{"compound": "monoclinic BaBi2O4", "space_group": "C2/m, #12", "system": "at p = 6 GPa", "method": "r2SCAN+D3(BJ)-ATM", "cell volume per atom [Å^3/atom]": 17}
{"compound": "Mg3ZnO4", "space_group": "R-3m", "system": "+0.8% uniaxial strain along [1-100]", "method": "r2SCAN", "ΔE vs. the undeformed cell [meV per atom]": 0.499, "σ (uniaxial, tension positive) [GPa]": 2.325}
{"compound": "orthorhombic AgGaZr", "space_group": "Amm2, #38", "method": "mBEEF", "density of electronic states g(E) within roughly 0.4 eV on either side of the Fermi level [states/eV per atom]": 0.585}
{"compound": "tetragonal CuRu2Ti3", "space_group": "P4/mmm, #123", "method": "PBEsol", "elastic stiffness constant C33 [GPa]": 255.5, "elastic stiffness constant C44 [GPa]": 84.84, "intraband plasma frequency ωp (isotropic average) [eV]": 3.908, "free-carrier plasma energy in the ab plane [eV]": 4.190, "ħω_p,c [eV]": 3.273, "⟨ρλ⟩ (orientational average) [10⁻¹⁶ Ω m²]": 12.11}
{"compound": "zincblende cadmium sulfide", "system": "-0.5% [001] uniaxial strain", "method": "r2SCAN", "ΔE vs. the undeformed cell [meV per atom]": 0.085, "σ (uniaxial, tension positive) [GPa]": -0.127}
{"compound": "tetragonal Ag2AuSe4TiTl", "space_group": "P-42m, #111", "system": "in the Ag2AuTlTiS4 lattice", "method": "r2SCAN", "calculated VBM–CBM gap [eV]": 1.3}
{"compound": "orthorhombic Nb6TaTi", "space_group": "Amm2, #38", "method": "PBEsol", "remark": "without LO-TO splitting", "highest phonon wavenumber at q = 0 (without LO–TO splitting) [cm⁻¹]": 227}
{"compound": "cubic AuCa2Pt", "space_group": "Fm-3m, #225", "method": "OFR2", "density of electronic states g(E) within roughly 0.2 eV on either side of the Fermi level [states/eV per atom]": 0.467, "Fermi-surface average of vF [10⁵ m/s]": 6.975}